DFT results

[HISS] ScSe2, yttrium-on-scandium substitution in a sheet, substitution level 1/12: ionization potential = 7.0 eV
[HSE06] Cs2MgI4(100) surface in No. 139, 8.7 Å thick layer: ionization potential = 5.6 eV
[rev-vdW-DF2] LaH2I in No. 164, atomically thin sheet, 2L: ionization potential = 6.1 eV
[LAK] Tl2Pd3Se4(110) surface in No. 69, 10.8 Å thick layer: ionization potential = 5.0 eV
[WC] Zn2GeTe4(101) surface in No. 121, 21.3 Å thick layer: ionization potential = 5.1 eV
[TPSS] Sb4S3Te3 in P2/m, sheet, 1 layer: ionization potential = 5.0 eV
[r²SCAN+D4] wurtzite CdSe in P63mc, (10-10) surface, 14.9 Å film: ionization potential = 6.0 eV [lab value: CdSe (P63mc): ionisation energy = 6.65 eV]
[r2SCAN] RbKSb2S4(100) surface in No. 5, 7.6 Å thick layer: ionization potential = 4.4 eV
[rVV10] InAt3 in C2/m, sheet, 2 layers: ionization potential = 5.8 eV
[PBEsol] Rb2N3I(100) surface in No. 127, 9.3 Å thick layer: ionization potential = 5.3 eV
[r2SCAN] RbHgBr3 in C2/m, (001) surface, 20.4 Å film: ionization potential = 6.6 eV
[HISS] α-OsP4 in P21/c, (010) surface, 14.0 Å film: ionization potential = 6.1 eV
[HSE06+D3(BJ)] TiMoS4 in No. 8, atomically thin sheet, 2L (remark: doubtful: this k-mesh is coarse for a metal): ionization potential = 6.5 eV
[vdW-DF2] CuIrS2(100) surface in No. 11, 11.8 Å thick layer: ionization potential = 5.6 eV
[r2SCAN] RbK2OsO4(100) surface in No. 119, 6.3 Å thick layer: ionization potential = 3.2 eV
[LDA] CsLiPbSe2, (001) film, about 10 Å thick (on the ordered crystal's own axes), with Rb for the outermost Cs: ionization potential = 4.1 eV